DFT results

Crystal	Space group	Functional	D(EF) [per eV per atom]
Hf4CoGe	P4/mcc	r2SCAN	1.13
CaCuAu4Zn2	R-3m	r2SCAN	0.31
K4Y3MnTe8	R-3m	r²SCAN+rVV10	0.23
LiNpHfS4	Imma	r2SCAN	0.038
LaAgGa2	Pnma	r2SCAN	0.097
LaPdZn	P63/mmc	r2SCAN	0.61
Pd12Cu3Al	P4/mmm	r2SCAN	1.05
Ag3AuI8	C2/m	r²SCAN+rVV10	0.59
ScZr2	C2/m	r2SCAN	0.99
BaAgZnSb2	I-4m2	r²SCAN+rVV10	0.34
FeSbAs	P21/c	r2SCAN	0.16
Mg4GaSn3	Pmm2	r2SCAN	0.35
MnCu3	P63/mmc	r2SCAN	0.40
Ti15Si9C	P63mc	r2SCAN	0.58
Ti3CrCo2	Cmmm	r2SCAN	0.77
ordered Hf0.25Zr0.5Ti0.25	I-4m2	r2SCAN	1.33
UCo3B2	P6/mmm	r2SCAN	0.40
RbRhPuS3	P21/m	r²SCAN+rVV10	0.58
CaMg2BiN	P4/mmm	r2SCAN	0.001
ZrPd5Zn	P4/mmm	r2SCAN	0.36
Au5Al2	C2/c	r2SCAN	0.25
Ba3Ni(CN)3	P63/m	r2SCAN	0.20
Tb2Ru3Si5	Ibam	r2SCAN	0.16
Rb2Au3Sn2	P21/c	r2SCAN	0.32
HfTaCAs	P-3m1	r2SCAN	0.15
Cu2InTe2S	Cc	r²SCAN+rVV10	0.49
LaNi2Au	Pmma	r2SCAN	0.48
YPd2Al5	Immm	r2SCAN	0.25
strontium monogermanide (SrGe)	Pnma	r2SCAN	0.23
CaMgSn	P-62m	r2SCAN	0.005
La3CSe2	C2/c	r²SCAN+rVV10	0.34
Ca3Mg2Zn7	R-3m	r2SCAN	0.43